Simulation summary

Within RPBE, Ru diffusion in fcc Cu (bulk) (remark: the same calculation in r2SCAN missed its lab check) is found to have a relative energy of substitutional Ru, referenced to the most stable Ru state there of 0.00 eV and an energy difference between the substitutional Ru–vacancy pair on Cu sites and the most stable state of Ru there of 0.98 eV.
The reaction O-H* + (O)2TiCl2* → (O)3TiCl* + HCl (later ligand exchange; following O-H* + TiCl4 → O-TiCl3* + HCl and then O-H* + O-TiCl3* → (O)2TiCl2* + HCl; the grafted Ti is bonded to two O and one OH of the surface) on (0001)-oriented α-Al2O3 with a hydroxylated surface, 15.3 bridge-bonded OH per nm² (in-plane supercell area 1.37 nm²) was studied in HSE06-D3(BJ)//r2SCAN+rVV10 (remark: not checked against measurements), where its ΔE to the non-interacting products (reaction energy) equals 1.09 eV.
Within HSE, near-interfacial V_In defect with one H atom added, a-HfO2 on a-In2O3 (depth in a-In2O3 = 3.0 Å, relative to interface 1) (remark: one site in one model; a metastable level; the glass itself may hold the carrier; includes a wider rearrangement of the stack; its depth differs with its charge; this method missed its lab check) is found to have an Et − Ev (+1/0), a-In2O3 of 0.55 eV.
The band of the antisymmetric C-H stretch of CH2 bonded to C and O (the lower in wavenumber of 2 such; one mode per cell) at the reacting site after the step O-HfCl3* + glycol → O-HfCl2(OCH2CH2OH)* + HCl (earlier: HfCl4 binds at O-H and loses Cl as HCl) on α-cristobalite SiO2(101) slab bearing 4.9 single silanols (≡Si-OH) per square nanometer of surface (1.6 nm² per periodic cell) was studied in rev-vdW-DF2 (remark: such values missed their lab check in r2SCAN+rVV10; the product may have lower forms), where its harmonic frequency equals 2968 cm-1.
the gas-phase oxidative addition of CH4 to the acetylacetonate complex Rh(C2H4)2(acac), yielding RhH(C2H4)2(acac)(CH3) (acac: acetylacetonate) was studied in transition-state theory with Eckart tunneling on ωB97M-V//ωB97X-D3(BJ) (remark: this method missed its lab check on rates; may be far slower at low pressure), where its log10(k∞/cm³ molecule⁻¹ s⁻¹) at 100 °C equals -34.9, its log10(k∞/cm³ molecule⁻¹ s⁻¹) at 200 °C equals -30.1, its log10(k∞/cm³ molecule⁻¹ s⁻¹) at 300 °C equals -27.0 and its log10(k∞/cm³ molecule⁻¹ s⁻¹) at 400 °C equals -24.8.
Mn on Ga's site next to interstitial N in wurtzite GaN (P63mc) (in its lowest form at each charge) was studied in DD-r2SCAN (remark: not checked against measurements), where its (+/0) thermodynamic transition level above the valence band edge equals 1.21 eV, its ∂(ε(+1/0) − E_VBM)/∂P equals 9 meV/GPa and its pressure coefficient of the (+1/0) transition level relative to the conduction band, as depth below the CBM equals 28 meV/GPa.
Cu_Zn at the Zn core of the 30° Shockley partial dislocation in ZnS (zinc(II) sulfide) (F-43m, no. 216) (Burgers vector 1/6⟨112⟩, line along ⟨110⟩, glide plane (111), core structure: glide set, unreconstructed, one defect per 15.2 Å of line) was studied in r²SCAN (remark: this method missed its lab check in Si; includes the potential of a charged line, which depends on the cell), where its defect–dislocation interaction energy at defect charge q = -1, with attraction counted as positive equals 1.07 eV.
Within r²SCAN, an O atom (bonded to 1 In, 1 Ga and 2 Zn; 3.78 Å from the defect) at an O vacancy (charge +2; the missing O was bonded to 4 Zn; nearest metals Zn at 2.1 Å, Zn at 2.6 Å, Zn at 2.8 Å, Zn at 2.9 Å and Ga at 3.5 Å) in amorphous indium gallium zinc oxide with an atomic ratio of In:Ga:Zn = 1:3:6 (remark: not checked against measurements; a learned potential made the glass; without the cell's charged background, about 0.2 eV higher per unit of positive charge; with the core hole its sign may differ) is found to have an initial-state oxygen 1s core-electron binding energy minus its mean value in the film without defects of 0.44 eV and a defect-induced initial-state shift in the O 1s binding energy of the same atom of 0.14 eV.
Within GGA-PBEsol, the band of the symmetric Hf-Cl stretch of Cl bonded to Hf (mixed with the antisymmetric In-O stretch of OH bonded to three In; one mode per cell) at the reacting site after the step O-H* + HfCl4 → O-HfCl3* + HCl on hydroxylated (111) surface of bixbyite In2O3 with a bridging OH density of 3.4 nm⁻² (1.8 nm² per periodic cell) (remark: not checked against measurements; the product may have lower forms; less sure, as it couples to atoms that were held) is found to have an IR intensity per cell with the field normal to the surface of 8.5 km/mol.
An O atom (bonded to 4 In; 2.99 Å from the defect) at interstitial H (charge +1; as a hydroxyl; nearest metals In at 2.7 Å, In at 2.7 Å, In at 2.8 Å, Ga at 3.0 Å and Ga at 3.4 Å) in a-In-Ga-O (cation ratio In:Ga = 1:1) was studied in r²SCAN (remark: not checked against measurements; a learned potential made the glass; without the cell's charged background, about 0.2 eV higher per unit of positive charge; with the core hole its sign may differ), where its initial-state oxygen 1s core-electron binding energy minus its mean value in the film without defects equals 0.65 eV and its defect-induced initial-state shift in the O 1s binding energy of the same atom equals 0.32 eV.
Within PBEsol (partly with r2SCAN force constants) + T-matrix, Cd incorporated on the C sublattice in 4H-carborundum (polytype 4H, site C(h), charge state 0, 2 unpaired e⁻) (remark: not checked against measurements; leaves out scattering by the defect's spin or reorientation; from a small supercell, whose images affect the defect strongly) is found to have a lowest phonon resonance frequency (sharp or broad resonance) in the scattering phase shifts of 2.4 THz.
SiH3 adsorbed on the Ru/Si-terminated (110) facet of RuSi with CsCl-type structure at an Cl precoverage of 7.2 per nm² (slab cell with a surface area of 0.97 nm²) was studied in RPBE//rev-vdW-DF2 (remark: the same calculation in rev-vdW-DF2 missed its lab check on clean surfaces), where its reaction energy of formation from gaseous SiH4 and gaseous H2 equals -0.09 eV and its ΔΔE_ads vs. clean surface (positive = weaker binding) equals 0.73 eV.
Within HSE, Pd on Ti's site in Pb2ZrTiO6 (R3m) (with the pure elements as reservoirs) (remark: a hybrid suits this metal reservoir poorly; not checked against measurements) is found to have a defect formation energy E^f for a mid-gap Fermi level of 8.93 eV, a defect charge state q (EF at midgap) of -2 e, an energy of formation for net charge 0 with the electron chemical potential at the VBM of 9.21 eV, an energy of formation for net charge -1 with the electron chemical potential at the VBM of 10.98 eV, an energy of formation for net charge -2 with the electron chemical potential at the VBM of 12.85 eV and an energy of formation for net charge -4 with the electron chemical potential at the VBM of 17.73 eV.
A C atom (bonded to 2 H and 2 C; one of 2 alike) of intact adsorbed (benzene)(1,3-cyclohexadiene)ruthenium on uncovered (0001) face of cobalt (areal coverage of 1.19 per square nanometer) was studied in PBEsol ΔSCF on r2SCAN+rVV10 geometries (remark: its lab check passed, but had no case like this; partly dissociated, with a bond stretched by over 18%; the hole is probably overscreened in this small cell; a charge-transfer final state, so the main line may lie higher), where its C 1s core-level binding energy relative to EF (calibrated against one experimental peak) equals 284.85 eV.
A Zn atom (bonded to 4 O at 1.94 to 2.02 Å) in a-Ga-Zn-O (cation ratio Ga:Zn = 1:2) (pristine structure from quench run 3) was studied in LAK on r2SCAN geometries (remark: such values missed their lab check; a learned potential made the glass; the sign means little, as η is near 1), where its ⁶⁷Zn NMR quadrupolar coupling parameter C_Q equals -19.8 MHz.
Within DD-PBE0 on HSE06 geometries, Be incorporated on the Al sublattice next to C incorporated on the N sublattice in AlN (aluminium nitride) (charge -1, spin 1/2, about C3v symmetry, nucleus: Al with 4 N at 1.89 to 1.90 Å, 4.79 Å from the atom with the most spin, mean of 3 alike) is found to have an aluminum-27 nuclear quadrupole coupling eQV_zz/h of 0.95 MHz and a N↑ − N↓ in the atom's Voronoi cell of 0.004 electrons.
Within r²SCAN, Er incorporated on the Si sublattice in α-trisilicon tetranitride (substitutional on Wyckoff letter c (multiplicity 6), nitrogen coordination number 4, mean neighbour distance 1.74 Å) (remark: this charge state isn't settled) is found to have a nearest-neighbour Er–N distance, charge state -3 of 2.09 Å and a distance of the Er atom from the lattice site, charge -3 of 0.22 Å.
A Zn atom (bonded to 4 O; 3.79 Å from the defect) at interstitial H (charge +1; as a hydroxyl; nearest metals Zn at 2.3 Å, Zn at 2.4 Å, Zn at 2.8 Å, Zn at 2.8 Å and Zn at 2.8 Å) in amorphous In-Zn oxide (In:Zn = 1:5) was studied in LAK on r2SCAN geometries (remark: such values missed their lab check; a learned potential made the glass), where its ⁶⁷Zn NMR quadrupolar coupling parameter C_Q equals -19.3 MHz.
Within r2SCAN on HSE06 geometries, C incorporated on the O sublattice next to Ti incorporated on the Hf sublattice in ordered Hf0.5Zr0.5O2 (Pc, no. 7) (polar orthorhombic phase, Hf and Zr in alternate (001) planes, charge +1, spin 1/2, on the O site with 2 Hf and 1 Zr at a mean 2.11 Å, about C1 symmetry, nucleus: O with 2 Zr at 2.00 to 2.08 Å and 1 Ti at 2.33 Å, 2.64 Å from the atom with the most spin) (remark: this charge is never the stable one; in a test radical the isotropic part was over 25% off the all-electron value) is found to have an isotropic part of the ¹⁷O hyperfine tensor of -14.5 MHz and a ¹⁷O dipolar hyperfine coupling T (A∥ = a_iso + 2T) of -4.42 MHz.
the dissociation of adsorbed Ir(CH2CHCH2) into adsorbed Ir(CH2CCH2) and H on N-precovered Ir(111) (5.8 N atoms per nm²) (slab cell with a surface area of 1.03 nm²) was studied in rev-vdW-DF2 (remark: this method missed its lab check on clean surfaces' barriers; the barrier may be too low, as DFT didn't follow the whole path; DFT didn't follow the whole path), where its forward activation barrier from the adsorbed reactant equals 1.61 eV and its reverse activation barrier from the separately adsorbed products equals 0.51 eV.
one CH4 molecule on free-standing monolayer 1H-MoS2 with a hole of one ring (three Mo and three S columns) was studied in rev-vdW-DF2 on r2SCAN+rVV10 geometries (remark: r2SCAN+rVV10 missed its lab check on the few such cases measured; the empty sheet may be in a higher spin state; the well may be in a higher spin state; the molecule can also react with the sheet), where its E(physisorbed system) − E(clean surface) − E(free adsorbate) equals -0.340 eV.
Within r2SCAN+rVV10, a free-standing wurtzite (P6_3mc) AlN(0001) slab with 7 cation layers (2×2 cell, 3 OH⁻ on the positive face and 3 H⁺ on the negative face, 1 Sc substituting Al per 33 Å² cell, dopants in the middle layers) (remark: not checked against measurements) is found to have a layer-resolved mean bond-vector change on doping, cation layer 1 from the positive polar surface of 0.01 Å, a layer-resolved mean bond-vector change on doping, cation layer 2 from the positive polar surface of 0.02 Å, a layer-resolved mean bond-vector change on doping, cation layer 3 from the positive polar surface of 0.05 Å, a layer-resolved mean bond-vector change on doping, cation layer 4 from the positive polar surface of 0.08 Å, a layer-resolved mean bond-vector change on doping, cation layer 5 from the positive polar surface of 0.04 Å and a layer-resolved mean bond-vector change on doping, cation layer 6 from the positive polar surface of 0.01 Å.
Within rev-vdW-DF2, a bilayer of MoSiGeN4 (N-Si-N-Mo-N-Ge-N from the bottom) on MoSi2N4 in AbBcBbA CaAbAaC stacking (registry given bottom first, anions in caps, strained to a shared lattice constant a) (remark: not checked against measurements) is found to have an absolute VBM position (referenced to the vacuum above) of -6.055 eV and a vacuum-aligned CBM (top-side vacuum reference) of -4.659 eV.
The ligand transfer O* + PF5 → O-PF4* + F*, which hands F to a top Zn atom (originally bonded to 3 O) on bare wurtzite ZnO(10-10) (1.34 nm² cell) was studied in HSE06-D3(BJ)//r2SCAN+rVV10 (remark: not checked against measurements), where its binding energy of the reactant on the surface before reaction (negative if bound) equals -1.99 eV and its reaction energy from the separated reactants to the product equals -1.83 eV.
Within CCSD(T)//ωB97X-D3(BJ), the gas-phase dissociative ionization e⁻ + ZrCl3(NMe2) → ZrCl2(NMe2)⁺ + Cl + 2 e⁻ (remark: not checked against measurements) is found to have a thermochemical reaction threshold ΔE(0 K) of 11.82 eV.
A Ga atom (bonded to 4 O at 1.82 to 1.86 Å) in amorphous Ga2O3 (defect-free, quenched sample 7) was studied in LAK on r2SCAN geometries (remark: such values missed their lab check; a learned potential made the glass; the sign means little, as η is near 1), where its ⁷¹Ga C_Q equals 10.8 MHz.
the gas-phase protolysis Rh(C2H4)2(acac) + HBr → Rh(C2H4)2Br + Hacac (Hacac: acetylacetone (enol), acac: acetylacetonate) was studied in transition-state theory with Eckart tunneling on PW6B95-D3(BJ)//ωB97X-D3(BJ) (remark: the same calculation in ωB97M-V missed its lab check on rates), where its log10(k∞/cm³ molecule⁻¹ s⁻¹) at 100 °C equals -15.9, its log10(k∞/cm³ molecule⁻¹ s⁻¹) at 200 °C equals -15.4, its log10(k∞/cm³ molecule⁻¹ s⁻¹) at 300 °C equals -15.0 and its log10(k∞/cm³ molecule⁻¹ s⁻¹) at 400 °C equals -14.7.
Within r²SCAN, a freestanding (110) thin film (t = 0.8 nm) of TiSi2 (titanium disilicide) (Cmcm, no. 63) (14 atomic planes, both surfaces truncated at the Si plane 0.40 Å above the next Si plane) is found to have a relaxed interlayer spacing d_1,2 (layers numbered from the top) of 0.335 Å, a relaxed interlayer spacing d_2,3 (layers numbered from the top) of 0.779 Å and a relaxed interlayer spacing d_3,4 (layers numbered from the top) of 0.475 Å.
Within GGA-PBEsol, a single Sb adatom at an A step (with a square microfacet) of Os(0001) (remark: not checked against measurements) is found to have an energy change on adsorbing a free atom at the step's foot (negative if bound) of -6.029 eV.
Within harmonic transition-state theory on r2SCAN+rVV10//rev-vdW-DF2, the CH3CH2CH3* → CH3CH2CH2* + H* step on the (101) face of Al/Cu-terminated θ-CuAl2 (remark: the same calculation in rev-vdW-DF2 missed its lab check on barriers) is found to have a log10 of the forward rate constant in s⁻¹ at 200 °C of -2.6, a log10 of the forward rate constant in s⁻¹ at 300 °C of -0.1, a log10 of the forward rate constant in s⁻¹ at 400 °C of 1.6, a log10 of the backward rate constant in site⁻¹ s⁻¹ at 300 °C and unit coverages of -0.5 and a log10 of the probability of reaction per surface impingement from the gas at 300 °C of -12.8.
The alternating A- and B-type close-packed steps on the (0001) surface of Ti (titanium) (P63/mmc, no. 194) ((01-14) vicinal, Lt = 5.0 Å, two inequivalent monolayer steps in alternation, unreconstructed, Ti with coordination number 11 inside 3.41 Å) was studied in GGA-PBEsol, where its z − z_bulk (z along the outward normal of the vicinal surface) equals -0.07 Å, its mean bond strain with respect to the bulk crystal equals -0.7 % and its centre of gravity of the occupied d states referenced to the Fermi energy equals -1.20 eV.
Within HSE06 on r2SCAN geometries, an O atom (neighbours Zn at 1.93 Å (which has 3 O), In at 2.07 Å (4 O), In at 2.14 Å (6 O); 2.59 Å from the defect) at an O vacancy with one H 2.0 Å away (charge 0; as H on metal; the missing O was bonded to 1 In, 1 Ga and 1 Zn; the metals nearest to the vacant site are Ga at 1.7 Å, In at 2.3 Å, Zn at 2.6 Å, Zn at 2.9 Å and Ga at 3.4 Å) in amorphous indium gallium zinc oxide with an atomic ratio of In:Ga:Zn = 2:1:1 (remark: not checked against measurements; a learned potential made the glass; this form is never the stable one in HSE06) is found to have an isotropic component of the ¹⁷O hyperfine tensor of -18.6 MHz, a principal value of A(¹⁷O) with the smallest magnitude of -6.6 MHz, a principal ¹⁷O HFCC (middle in magnitude) of -7.5 MHz and a largest-magnitude principal component of the oxygen-17 hyperfine interaction of -41.8 MHz.